an isolated pair of neutral Al and Sr atoms, lowest electronic state found, the interaction energy over the bare nuclei's repulsion by scalar-relativistic r²SCAN (remark: not checked against measurements) -> screening function at an interatomic distance of 1.1 Å 0.0116, screening function at an interatomic distance of 1.2 Å 0.00882, screening function at an interatomic distance of 1.3 Å 0.00659, screening function at an interatomic distance of 1.4 Å 0.00493, screening function at an interatomic distance of 1.5 Å 0.00371, screening function at an interatomic distance of 1.6 Å 0.00281
BF$_3$ adsorbed on hydroxylated wurtzite ZnO(10$\bar{1}$0), with 3.0 terminal OH, 3.0 bridging OH and 3.0 H$_2$O per nm², intact molecule, surface coverage 0.75 nm^-2 by r²SCAN+rVV10 -> sum of the net atomic Bader charges over the adsorbate -0.06 e, adsorbate-induced shift of the vacuum level 0.82 eV
amorphous In-Ga-Zn oxide (In:Ga:Zn = 1:1:2), H atom (of a hydroxyl; nearest O at 0.983 and 2.06 Å; its O has Zn at 2.03 Å (which has 4 O), Zn at 2.11 Å (5 O), In at 2.18 Å (6 O)) at interstitial H (charge +1; as a hydroxyl; nearest metals In at 2.5 Å, Zn at 2.5 Å, Zn at 2.5 Å, Ga at 2.9 Å and In at 3.2 Å) by LAK on r²SCAN geometries (remark: such values missed their lab check, which had only other elements; a learned potential made the glass) -> ²H QCC (C_Q) 0.244 MHz, quadrupole asymmetry parameter η 0.05
gas-phase reaction YBr3 → YBr2 + Br by CCSD(T)//PBE0-D3(BJ) (remark: not checked against measurements) -> bond strength as the dissociation enthalpy at T = 298 K 450.8 kJ/mol
amorphous organosilicate dielectric (SiCOH) averaging 0.33 methyl groups per silicon atom (simulated as Si$_{30}$C$_{10}$O$_{55}$H$_{30}$), reaction Si-O + NH3 → Si-NH2 + H-O of one molecule with one Si-O bond, one bond chosen as representative, 1.6 Å long, coordination 4 O at the attacked Si and 2 Si at the leaving O, angle at that O 153° by PBE0-D3(BJ) on r²SCAN+rVV10 geometries (remark: the glass is a bond-switching model) -> calculated zone-center band gap of the bare supercell before adding the molecule 8.08 eV, calculated reactant-state energy gap of the cell at the Gamma point (molecule alongside) 7.55 eV, calculated Γ-point band gap of the cell at the transition state 6.89 eV, calculated E$_g$ (supercell, Γ, product state) 7.26 eV
decomposition of N$_2$H$_4$* to NH$_2$NH* + H* on the (0001) surface of ruthenium precovered with ethylbenzene at 1.3 molecules per square nanometer, 1.59 nm² cell, PhEt: ethylbenzene by r²SCAN+rVV10//rev-vdW-DF2 (remark: the same calculation in rev-vdW-DF2 missed its lab check on clean surfaces' barriers) -> activation barrier relative to the adsorbed reactant 0.88 eV, reverse reaction barrier with respect to separately adsorbed products 1.72 eV
reaction Ti(NH2)CpCl* → TiCpCl* + NH2* on N/Ti-terminated TiN(100) by rev-vdW-DF2 (remark: this method missed its lab check) -> activation barrier relative to the adsorbed reactant 1.27 eV
reaction SiH4* → SiH3* + H* on Ni/Si-terminated NiSi(111) precovered with 1.9 acac per nm², 1.54 nm² cell, acac: acetylacetonate by harmonic transition-state theory on r²SCAN+rVV10//rev-vdW-DF2 (remark: the same calculation in rev-vdW-DF2 missed its lab check on clean surfaces' barriers) -> 200 °C forward rate constant, log10(k/s⁻¹) 9.9, 300 °C forward rate constant, log10(k/s⁻¹) 10.2, 400 °C forward rate constant, log10(k/s⁻¹) 10.3, log10 of the reverse rate constant in s⁻¹ at 300 °C, per site at unit coverages 0.6, base-10 logarithm of the reaction probability per incident gas molecule at 300 °C, if not blocked by the layer -1.4
Y$_2$Al$_3$Si$_2$ (yttrium aluminum silicide) (C2/m, monoclinic), r2SCAN-relaxed structure, b < c < a by PBEsol + Boltzmann transport with a constant mean free path (remark: the same calculation in r2SCAN missed its lab check) -> effective carrier density derived from the magnitude of the averaged Hall coefficient at 295 K 1.27 ×10²² cm⁻³, μ$_H$/λ at 295 K (mean free path λ in nm) 2.50 cm2/V·s
β-Si3N4(0001) with 6.0 OH and 6.0 NH per nm², reaction O-H* + Hf(NMe2)4 → O-Hf(NMe2)3* + HNMe2 (Hf(NMe2)4 = tetrakis(dimethylamido)hafnium) at a full inhibitor layer of bis(dimethylamino)dimethylsilane (bound by SiMe2(NMe2)2 + H* → SiC4H12N* + C2H7N; 2.0 per nm²), 1.50 nm² cell by HSE06-D3(BJ)//r²SCAN+rVV10 (remark: not checked against measurements; the separated products may be too high; the slab has a lower form) -> net reaction energy with reactants and products at infinite separation 0.84 eV
wurtzite AlN, substitutional bismuth on the aluminum site, q = +2, defect density 1×10²⁰ cm⁻³, without phonon-carrier scattering, orientational average by HSE06 (partly with r²SCAN force constants) + T-matrix and Boltzmann transport (remark: the same calculation in r2SCAN missed its lab check on dopants that give free carriers; the defect's scattering is probably a little low; from a small supercell, whose images affect the defect strongly) -> κ$_L$ (300 K, defect IFC perturbation only) 225 W/mK
methyl-functionalized amorphous SiO$_2$ (model of SiOCH) with 2.8 Si-CH$_3$/nm² and 1.4 OH/nm², reaction O-H* + SiH2(NEt2)2 → O-SiH2(NEt2)* + HNEt2 (SiH2(NEt2)2 = bis(diethylamino)silane) at a full inhibitor layer of (dimethylamino)trimethylsilane (bound by SiMe3(NMe2) + H* → SiC3H9* + C2H7N; 0.7 per nm²), cell footprint 1.45 nm², gas pressure set to 10 Pa by transition-state theory on ωB97M-V//r²SCAN+rVV10 (remark: not checked against measurements; a higher saddle may lie on the way; an unconfirmed saddle; one patch of a glass that a learned potential made; the slab may have a lower form; with estimated vibrations) -> Arrhenius activation energy for reaction from the adsorbed state (250 °C) 1.06 eV, decadic logarithm of the rate coefficient in s⁻¹ for reaction out of the adsorbed state at 250 °C 1.2, log10 of the reaction probability per surface collision at 250 °C -10.5
amorphous Ga-Zn-O with Ga:Zn = 5:1, Zn atom (bonded to 4 O; 2.86 Å from the defect) at an O vacancy (charge +2; the missing O was bonded to 1 Ga and 2 Zn; nearest metals Ga at 2.3 Å, Zn at 2.9 Å, Ga at 2.9 Å, Zn at 2.9 Å and Ga at 3.3 Å) by r²SCAN (remark: not checked against measurements; a learned potential made the glass; without the cell's charged background, about 0.2 eV higher per unit of positive charge; with the core hole its sign may differ) -> ΔE$_B$(Zn 1s, initial state) with respect to the pristine-film Zn average 0.47 eV, initial-state ΔBE(Zn 1s) vs. the same atom without the defect 0.54 eV
SiN:H (Si-rich, amorphous, H content 13 at.%, model Si$_{52}$N$_{56}$H$_{16}$), reaction Si-N + H2 → Si-H + H-N of one molecule with one Si-N bond, minimum from a search over such bonds by r²SCAN on r²SCAN+rVV10 geometries (remark: barely checked against measurements; the glass is a bond-switching model; probably about 0.2 eV too low, to judge by coupled cluster on molecules) -> ΔE‡ (relative to the separated gas molecule and glass) 1.30 eV
C$_2$H$_5$Cl → C$_2$H$_5$ + Cl (gas phase), parent molecule: chloroethane by PBE0-D3(BJ)//ωB97X-D3(BJ) (remark: not checked against measurements) -> dissociation energy at 0 K 3.54 eV
sinoite (Si$_2$N$_2$O), oxygen vacancy defect, net spin moment: 1 μB for charge -1, 0 μB for charge -2 by r²SCAN -> total mass-weighted distortion ΔQ (-1/-2) 2.54 amu^½ Å, peak atomic displacement for the -1/-2 charge-state pair 0.28 angstrom
InGaZnO$_4$ in a low-density amorphous state at 4.75 g/cm³, Zn atom (bonded to 4 O at 1.88 to 2.13 Å), defect-free quenched configuration #3 by LAK on r²SCAN geometries (remark: such values missed their lab check; a learned potential made the glass) -> ⁶⁷Zn quadrupole coupling constant (C_Q) -32.4 MHz
gaseous SiMe2(OH)2⁺, doublet, cation of: dihydroxydimethylsilane by ωB97X-D3(BJ) -> zero-point energy 2.725 eV
Si3Ge (P-4m2) with B on 2.08% of the Si sites (7.5×10²⁰ cm⁻³), ordered alloy, periodic array of neutral dopants, site beside 4 Si, at the undoped r2SCAN lattice, site symmetry -42m, no spin-orbit coupling by LAK on r²SCAN geometries (remark: not checked against measurements; another form is close in energy, and other methods may prefer it) -> Fermi level position below the VBM in a rigid-band model of the undoped host with the same number of holes 0.279 eV, Fermi-level density of states N(E$_F$) for the same number of holes in rigid host bands 4.5e+21 per eV per cm³
gas-phase dissociative electron attachment e⁻ + MoO2(NMe2) → MoO2 + NMe2⁻ by B2GP-PLYP-D3(BJ)//ωB97X-D3(BJ) (remark: not checked against measurements) -> thermochemical threshold at 0 K 3.55 eV
HF$_2$⁻-mediated Si–N bond breaking in the Si(NH$_2$)$_2$F-NHSiH$_3$ cluster model of silicon nitride in water, no further explicit waters, etchant at 1 mol/L, associative path by r²SCAN-D4/SMD//B3LYP-D4 (remark: this method missed its lab check; with so few waters the separated reactants lie too high, so the etchant seems too reactive) -> product-complex free energy at 25 °C, referenced to the free reactants -51.1 kJ/mol
bimolecular gas-phase abstraction step CH$_3$ + MoOCl$_4$ → CH$_3$Cl + MoOCl$_3$ by ωB97X-D3(BJ) -> Mo–Cl bond distance (reacting bond, first reactant) 2.27 angstrom, Mo-Cl Mayer BO (reacting bond, reactant 1) 1.09, atomic charge of Mo in the first reactant from Hirshfeld population analysis 0.82 e
dimerized Si(100)-(2×1) surface saturated with one H atom per dimer atom, reaction SiH3Me → SiH2Me* + H* (opening one of the surface's Si-Si bonds; SiH3Me = methylsilane), supercell area of 1.18 nm² by HSE06-D3(BJ)//r²SCAN+rVV10 (remark: not checked against measurements) -> ΔE, separated reactants → adsorbed products -0.38 eV
Zr$_5$Sn$_3$Se (zirconium tin selenide) (P6$_3$/mcm, hexagonal), r2SCAN-relaxed structure by LAK + Boltzmann transport with a constant relaxation time (remark: the same calculation in r2SCAN missed its lab check on Hall coefficients for a constant mean free path; the mean Hall coefficient's sign depends on the scattering that is assumed; so anisotropic that a polycrystal's value can lie far from the mean) -> ordinary Hall coefficient for B ∥ a and ω$_{cτ}$ ≪ 1 at 295 K (R$_H$ < 0 for electrons) 12.1 ×10⁻¹⁰ m³/C, low-field ordinary Hall coefficient R$_H$ at 295 K for B ∥ c -4.70 ×10⁻¹⁰ m³/C, direction-averaged ordinary low-field Hall coefficient R$_H$ at 295 K (negative for electrons) 6.52 ×10⁻¹⁰ m³/C